We ran DFT-PBEsol on rutile TiO2 ((111) film strained 50% of the way to the lattice of IrO2, space group C2/m) (remark: not checked against measurements) and found that its calculated Eg is 1.88 eV.
We ran DFT-PBEsol on t-ZrO₂ (space group P42/nmc) with 3.12% Ge on cation sites and 1.56% uncompensated V_O per O site (zero external stress, random alloy modelled by one Zr₃₁GeO₆₃ SQS) (remark: not checked against measurements) and found that its calculated Eg (counting any defect levels) is 2.73 eV.
We ran HSE06 on r2SCAN+rVV10 geometries on a superlattice of alternating rutile TiO₂ and HfO₂ layers in the (001) orientation (3 and 1 cation planes in turn, stress-free, space group Imma) (remark: not checked against measurements) and found that its calculated Eg is 3.70 eV.
We ran HSE06 on r2SCAN+rVV10 geometries on wurtzite-type AlN with gadolinium substituted on 33.3% of the cation sites ((0001)-oriented film at +2% epitaxial strain, biaxial, one Al₃₂Gd₁₆N₄₈ special quasirandom structure, uniform switching through the hexagonal layered (h-BN-type) phase) (remark: 4f levels left out) and found that its calculated Eg (at the transition state) is 2.44 eV.